Crystal & Symmetry & System & Method & Remark & Formation energy [eV/atom] & experimental value \\
\hline
ZrVB$_{4}$ & Immm & - & PBE & doubtful: it includes the strain energy of another functional's geometry & -0.78 & - \\
IrPtGeSi & Pmn2$_{1}$ & - & PBEsol & - & -0.61 & - \\
NaGa$_{3}$ & Fm-3m & - & PBE & - & -0.01 & - \\
Al$_{2}$PAs & P3m1 & - & PBE & doubtful: it includes the strain energy of another functional's geometry & -0.56 & - \\
HfO2 & Pca21 & - & SevenNet-0 (machine-learned potential) & - & -3.57 & HfO2 (phase not stated): formation enthalpy -1118 kJ/mol (298 K) \\
SrBa$_{2}$F$_{6}$ & P-3m1 & - & SevenNet-0 (machine-learned potential) & - & -3.88 & - \\
Ta$_{2}$Se$_{8}$I & I422 & - & r2SCAN & doubtful: it includes the strain energy of another functional's geometry & -0.61 & - \\
PbHg$_{2}$SeTe$_{2}$ & Cm & - & PET-MAD-S 1.6 (machine-learned potential) & - & -0.30 & - \\
InGaS$_{2}$ & P3m1 & free-standing 2D crystal, 1 layer & MACE-MPA-0+D3(BJ) (machine-learned potential) & - & -0.58 & - \\
rock-salt sodium fluoride & - & - & LDA & - & -2.92 & formation enthalpy -576.5 kJ/mol, or -2.988 eV/atom (rocksalt, 298 K) \\
Co2Cu & P-3m1 & - & PBE & doubtful: it includes the strain energy of another functional's geometry & 0.09 & - \\
SnSi & P1 & - & PBEsol & - & 0.20 & - \\
AlGa$_{5}$P$_{6}$ & P31m & - & WC & doubtful: it includes the strain energy of another functional's geometry & -0.41 & - \\
Ba$_{4}$BiP & Cmcm & - & r2SCAN+D3(BJ) & doubtful: it includes the strain energy of another functional's geometry & -0.91 & - \\
Au$_{6}$Ag & C2/m & - & PBEsol & - & -0.03 & - \\
CdZn3Se2Te2 & Cmm2 & - & r2SCAN & doubtful: it includes the strain energy of another functional's geometry & -0.66 & - \\